monoclinic Ba2Mg2ScBi4 [C2/m], (001) face, 14.4 Å film by DFT-PBEsol => work function 2.41 eV
NaCl-type LuSe by DFT (LDA) => density of states within about 0.4 eV of the Fermi level 0.455 states/eV per atom
tetragonal AgAlGeS4 [I-4], neutral S-site vacancy (VS), 35-atom cell, from the pure elements by MACE-MPA-0 (machine-learned potential) => formation energy 2.10 eV
rhombohedral Fe4Co3 [R-3m] by MEAM (force field) (remark: without LO-TO splitting) => highest zone-center phonon frequency 292 cm-1
tetragonal Zr4NiGa [P4/mcc], (101) face, 8.2 Å film by DFT-PBEsol => surface energy 1.84 J/m2
monoclinic BeMg2SeS2 [Cm] by PET-OMAD-S (machine-learned potential) => shear modulus (Hill average) 19.36 GPa, Young's modulus (Hill average) 52.39 GPa, highest zone-centre vibration of the computed cell 577.2 cm⁻¹, Poisson's ratio (Hill average) 0.353, longitudinal speed of sound in a polycrystal 5.627 km/s, transverse speed of sound in a polycrystal 2.682 km/s
rhombohedral LiSc2TaO6 [R3], neutral Sc-site vacancy (VSc) (site 2 of 2), 70-atom cell by HISS => calculated gap between filled and empty levels 3.121 eV, net spin moment of the cell 1 μB, largest spin moment on one atom 0.828 μB
Cu2O [Pn-3m] by HISS => calculated smallest direct gap 2.853 eV; vs experiment: band gap 2.0 eV (bulk)
Na3VBr6 [C2] by hybrid DFT (HSE06) => calculated gap between filled and empty levels 2.735 eV, largest spin moment on one atom 1.940 μB
monoclinic CuP2O4H4 [P21/c], neutral interstitial H (H_{i}), 44-atom cell, from the pure elements by rVV10 => formation energy 0.10 eV
tetragonal Ag4Sn [I4/m] by DFT-PBEsol => density of states within about 0.2 eV of the Fermi level 0.259 states/eV per atom
monoclinic Pd3Pt3Ge8 [P2/m] by MACE-MPA-0 (machine-learned potential) => transverse speed of sound in a polycrystal 1.462 km/s, elastic Debye temperature 188.7 K
γ-GaSe [R3m], Mo on the Se site (MoSe) (site 2 of 2), 1 in 14 by DFT (LDA) (remark: doubtful: it includes the strain energy of another functional's geometry) => substitution energy 5.25 eV
tetragonal Ti2NbAl5 [I4/mmm], (100) face, 9.8 Å film by DFT (r2SCAN) => work function 4.21 eV
triclinic BaCu2GeS3Se [P1] by hybrid DFT (HSE06) => calculated widest gap near the Fermi level 1.871 eV, calculated gap between filled and empty levels 1.871 eV
hexagonal MoReSn2S8 [P-6m2], W on the Mo site (WMo), 1 in 4 by HSE06+D3(BJ) (remark: doubtful: the cells may differ in a second way, such as a distortion that only some of them made, so their differences needn't come from the stated change) => density of states within about 0.4 eV of the Fermi level 0.076 states/eV per atom
tetragonal In5Al2As7 [I-4m2], neutral As-site vacancy (VAs) (site 3 of 4), 28-atom cell by DFT (LDA) (remark: doubtful) => net spin moment of the cell 0.000 μB, largest spin moment on one atom 0.000 μB
TiTaMoRh [F-43m], (110) surface, 6.6 Å film by DFT (r2SCAN) => surface energy 2.76 J/m2
orthorhombic Rb2ZnTe2 [Ibam], As on the Te site (AsTe), 1 in 12 by DFT (r2SCAN) => substitution energy 1.91 eV
tetragonal ZrCuGe [P4/nmm], (001) face, 20.0 Å film by DFT (r2SCAN) => work function 3.03 eV
Ti3Ag2 [I4/mmm], Pb substituting for Ag, 1 in 18 by DFT-PBEsol (remark: doubtful) => substitution energy 0.16 eV
tetragonal CrZn4 [I4/m] by PBEsol+DMFT => largest lasting moment of a d shell in the paramagnet 3.534 μB, largest instantaneous moment of a d shell 3.721 μB
cubic TaMoNiAl [F-43m] by hybrid DFT (HSE06) => shear modulus (Hill average) 95.41 GPa, Young's modulus (Hill average) 247.1 GPa, elastic constant C11 335.8 GPa, elastic constant C12 133.1 GPa, elastic constant C44 91.63 GPa, Poisson's ratio (Hill average) 0.295
KIrF6 [R-3m], (11-20) surface, 3.8 Å film by DFT (LDA) => largest spin moment on one atom 1.156 μB
NiCu5Al4 [Cm] by DFT-PBEsol => bulk modulus 135 GPa
monoclinic Sn3Si13 [Cm], neutral Sn-site vacancy (VSn) (site 1 of 3), 48-atom cell, Si-rich by optPBE-vdW (remark: doubtful: it includes the strain energy of another functional's geometry) => formation energy 2.10 eV
tetragonal FeAlO4 [I41md], neutral Al-site vacancy (VAl), 36-atom cell by r2SCAN-L (remark: not the ground state; doubtful: the moment doesn't fit the electron count, so bands are partly filled on this k-mesh) => calculated gap between filled and empty levels 0.000 eV
monoclinic Mn3FeP2 [Pm], Cu on the Fe site (CuFe), 1 in 4 by r2SCAN+rVV10 (remark: doubtful: it includes the strain energy of another functional's geometry) => substitution energy 0.75 eV
monoclinic PdNb2S2Se4 [C2/m], neutral O in an interstitial position (O_{i}), 27-atom cell by DFT (r2SCAN) => density of states within about 0.4 eV of the Fermi level 0.173 states/eV per atom
orthorhombic HfTi3Ga2 [Pmc21], (010) face, 8.3 Å film by DFT-PBEsol => surface energy 2.20 J/m2
tetragonal MgSc2Ni [P4/mmm] by DFT (r2SCAN) => density of states within about 0.4 eV of the Fermi level 0.705 states/eV per atom
monoclinic BaSr3La2O6 [C2] by hybrid DFT (HSE06) (remark: doubtful: it includes the strain energy of another functional's geometry) => energy of mixing from Ba2LaO3 and Sr2LaO3 in the Immm structure 5.422 meV/atom